Calculated properties

- Ir3Si in I4/mcm: r²SCAN+SOC DOS near E_F (about ±0.4 eV) 0.550 states/eV per atom
- hexagonal Ti5Ge3O in P63/mcm, hexagonal, Mn_Ti (8-fold site), 1 in 20: GGA-PBEsol DOS near E_F (about ±0.4 eV) 0.603 states/eV per atom
- YNb2Pd9 in P4/mmm, Ta substituting for Nb, 1 in 8: r2SCAN meta-GGA DOS near E_F (about ±0.4 eV) 0.857 states/eV per atom
- hexagonal Y2NiSi3 in P6/mmm, hexagonal: r2SCAN meta-GGA DOS near E_F (about ±0.4 eV) 0.355 states/eV per atom
- TiSnPt2Se8 in P-1, Cl substituting for Se (site 4 of 4), 1 in 16: optB88-vdW DOS near E_F (about ±0.4 eV) 0.303 states/eV per atom
- orthorhombic V6CrOs3Ru2 in Immm, orthorhombic: vdW-DF3-opt2 DOS near E_F (about ±0.4 eV) 1.105 states/eV per atom
- Zr2PtSi2 in Immm, neutral Pt-on-Si antisite, 35-atom cell: rMS-RPBEl DOS near E_F (about ±0.4 eV) 0.531 states/eV per atom
- cubic Ru (elemental ruthenium) in Fm-3m, cubic, Cu_Ru, 1 in 27: r²SCAN+rVV10 DOS near E_F (about ±0.4 eV) 0.965 states/eV per atom
- B2 NiMn, Zn_Mn, 25% Zn: rMS-RPBEl DOS near E_F (about ±0.4 eV) 0.451 states/eV per atom, spin polarisation near the Fermi level -19.29 %, total spin moment m_s of the cell 14.44 Bohr magnetons, maximum local spin moment 3.732 Bohr magnetons
- Y8SiBi3Te4 in R-3m, neutral Y vacancy (next to 2 Bi, 1 Si and 3 Te), 32-atom cell: HSE06 hybrid DFT DOS near E_F (about ±0.4 eV) 0.229 states/eV per atom
- cubic TiRh3 in Pm-3m, cubic: mBEEF DOS near E_F (about ±0.4 eV) 0.796 states/eV per atom
- Ti2MoAl in P4/mmm, neutral Al-on-Ti antisite, 32-atom cell: r2SCAN meta-GGA DOS near E_F (about ±0.4 eV) 0.672 states/eV per atom
- TiAl3-type TaPd3: optB88-vdW DOS near E_F (about ±0.4 eV) 0.405 states/eV per atom
- eta-carbide-type Ti3Cu3O, Cl_O, 1 in 4: r2SCAN meta-GGA DOS near E_F (about ±0.4 eV) 0.872 states/eV per atom
- Hf3Zr3RhSb2 in P31m, Sc substituting for Hf, 1 in 9: GGA-PBEsol DOS near E_F (about ±0.4 eV) 0.773 states/eV per atom
- cubic Ba2UCoS6 in Fm-3m, cubic, v_Co^×, 40-atom cell: GGA-PBEsol DOS near E_F (about ±0.4 eV) 0.659 states/eV per atom, spin polarisation near the Fermi level 13.44 %, total spin moment m_s of the cell 0.980 Bohr magnetons, maximum local spin moment 0.548 Bohr magnetons
- Sc2SbTe in R-3m, Zr substituting for Sc, 1 in 14: GGA-PBEsol DOS near E_F (about ±0.4 eV) 0.522 states/eV per atom
- cubic ZrRuCoGa in F-43m, cubic: r2SCAN meta-GGA DOS near E_F (about ±0.4 eV) 0.212 states/eV per atom
- tetragonal Sc12FeAl3 in P4/mmm, tetragonal, Zr_Sc (site 2 of 5), 1 in 24: r2SCAN meta-GGA (remark: doubtful: the cell isn't fully relaxed) DOS near E_F (about ±0.4 eV) 0.965 states/eV per atom, spin polarisation near the Fermi level 30.49 %, total spin moment m_s of the cell 6.93 Bohr magnetons, maximum local spin moment 3.128 Bohr magnetons
- In4N3P in P3m1, Sn substituting for In (site 2 of 4), 1 in 16: HSE06 hybrid DFT DOS near E_F (about ±0.4 eV) 0.055 states/eV per atom
- YCrPt6 in P4/mmm, neutral Pt vacancy (next to 4 Cr and 8 Pt), 32-atom cell: r2SCAN meta-GGA DOS near E_F (about ±0.4 eV) 0.883 states/eV per atom, spin polarisation near the Fermi level 36.10 %, maximum local spin moment 3.224 Bohr magnetons
- tetragonal RbCuF3 (rubidium copper trifluoride) in P4/mbm, tetragonal, v_F^× (6-fold site), 30-atom cell: HSE12s DOS near E_F (about ±0.4 eV) 0.254 states/eV per atom
- monoclinic HfZr3S6 in C2/m, monoclinic, C_S (site 2 of 2), 1 in 18: HSE06 hybrid DFT (remark: doubtful: the cells may differ in a second way, such as a distortion that only some of them made, so their differences needn't come from the stated change) DOS near E_F (about ±0.4 eV) 0.225 states/eV per atom
- cubic RhCo3 in Pm-3m, cubic: GGA-PBEsol DOS near E_F (about ±0.4 eV) 1.375 states/eV per atom, spin polarisation near the Fermi level -32.63 %, maximum local spin moment 1.690 Bohr magnetons
- La4PTe3 in C2/m: HSE06 hybrid DFT DOS near E_F (about ±0.4 eV) 0.398 states/eV per atom
- hexagonal TiAl3 (titanium trialuminide) in P63/mmc, hexagonal: optB88-vdW DOS near E_F (about ±0.4 eV) 0.568 states/eV per atom
- tetragonal TiCoPtAl in I-4m2, tetragonal, vanadium-for-Ti substitution, 1 in 8: MGGAC DOS near E_F (about ±0.4 eV) 0.523 states/eV per atom, spin polarisation near the Fermi level 18.89 %, total spin moment m_s of the cell 5.081 Bohr magnetons, maximum local spin moment 1.059 Bohr magnetons
- orthorhombic Fe3O4 (triiron tetraoxide) in Amm2, orthorhombic, Ga_Fe (site 1 of 2), 1 in 18: r2SCAN meta-GGA DOS near E_F (about ±0.4 eV) 0.245 states/eV per atom, spin polarisation near the Fermi level -19.20 %, total spin moment m_s of the cell 5 Bohr magnetons, maximum local spin moment 3.896 Bohr magnetons
- trigonal PtCu2Al2 in P3m1, trigonal: GGA-PBEsol DOS near E_F (about ±0.4 eV) 0.333 states/eV per atom
- monoclinic BaPt3 in C2/m, monoclinic: HSE12s DOS near E_F (about ±0.4 eV) 0.433 states/eV per atom
- hexagonal Mg4IrPtSi2 in P-6m2, hexagonal, v_Pt^×, 32-atom cell: GGA-PBEsol DOS near E_F (about ±0.4 eV) 0.224 states/eV per atom
- orthorhombic Sc3Te4 in Cmmm, orthorhombic, vanadium-for-Sc substitution (site 1 of 2), 1 in 12: HSE06 hybrid DFT DOS near E_F (about ±0.4 eV) 0.265 states/eV per atom, spin polarisation near the Fermi level -2.72 %, total spin moment m_s of the cell 2.756 Bohr magnetons, maximum local spin moment 2.758 Bohr magnetons